{"compound": "Mn₄Al₁₃Si₄", "space_group": "F4̄3m, #216", "method": "DFT-PBE", "magnetization M [μB/atom]": 0.07}
{"compound": "RuNiCu3", "space_group": "I4mm", "method": "PET-OMat-S (machine-learned potential)", "B0 [GPa]": 180}